Q: What does PBEsol give for TaRu3Co2Al4 in Amm2?
A: The lowest ω_opt(Γ) (< 0 if imaginary) is 91.38 cm⁻¹.

Q: What does r2SCAN+D3(BJ)-ATM give for Ti2GeO6 in P42/mnm?
A: The reciprocal of the direction-averaged inverse hole effective mass is 1.790 m₀.

Q: What does rev-vdW-DF2 give for a (100) film of Mg4PdAl (about 10 Å thick) (remark: doubtful)?
A: The density of states N(E) averaged over approximately EF ± 0.2 eV is 0.451 states/eV per atom.

Task: estimate the PBEsol+DMFT result for Y3RhIn2Al3 in P-62m.
Answer: maximum dynamically screened moment of a d shell in the paramagnetic state 0.028 μB, maximum equal-time d-shell moment 1.173 μB and quasiparticle mass enhancement 1/Z 1.009

Q: What does BLYP give for IrAsTe in P213?
A: The computed Eg is 1.03 eV.

Task: estimate the PET-OMAD-S (machine-learned potential) result for neutral V_Ag in Y3Ag2Si4 in C2/m (supercell size: 27 atoms, reference: pure elements).
Answer: formation energy E_f 0.83 eV

Q: What does r²SCAN give for Li_Hg in HgSe in P42/mnm (1 out of 16)?
A: The lattice parameter along the a axis is 7.483 angstrom, the lattice parameter c is 4.368 angstrom, the average distance from the dopant site to its 4 nearest neighbors is 2.550 angstrom and the relative change in volume per atom is -1.882 %.

Task: estimate the AM05 result for Tl2ZrF6(10-10) surface in P-3m1 (film thickness 10.5 Å).
Answer: ionization potential (IP) 7.27 eV